Simulation summary

Compound, Case, Method, Remark, O 1s XPS peak position on a binding-energy scale zeroed at the adsorbate-free surface's vacuum level and calibrated with one measured line [eV], O 1s core-level shift with respect to the substrate line [eV]
"dried amorphous SiO2, with strained, exposed Si and 1.4 free OH per nm²", "surface O atom (bonded to 2 Si, and to Hf of the adsorbate; 0.5 Å below the adsorbate-free surface's top heavy atom) beside intact adsorbed Hf(NEtMe)4, coverage 0.69 per nm²", PBEsol ΔSCF on r²SCAN+rVV10 geometries, "its lab check passed, but had no case like this; one small patch, and a learned potential made the glass; the surface is metastable, as it has a lower form; at best metastable, as a reacted form is lower", 537.35, -0.82